Simulation summary

Si(100)-(2×1)-H phase with all dimers doubly occupied as H–Si–Si–H, band of the skeletal bend at CH bonded to two C and Hf (mixed with the skeletal bend at Hf bonded to five C, two N and Si; bend of CH bonded to two C and Hf; 2 modes per cell) at the reacting site after the step Si-H* + HfCp(NMe2)3 → Si-Hf(C5H5)(NMe2)2* + HNMe2, computational cell 1.2 nm² in area by PBEsol (remark: not checked against measurements; the product may have lower forms) -> out-of-plane IR intensity per cell 0.0 km/mol
α-cristobalite SiO2(101) with 4.9 single silanols per nm², band of the O-H stretch of OH bonded to Hf and Si (one mode per cell) at the reacting site before the step Hf-O-H* + ZrCl4 → Hf-O-ZrCl3* + HCl (earlier: HfCl4 binds at O-H and loses Cl as HCl, then H2O replaces the grafted group's Cl with OH, releasing HCl (three times)), 1.6 nm² cell by PBEsol (remark: not checked against measurements; rough, from few k-points) -> in-plane infrared intensity I_x + I_y per cell 170 km/mol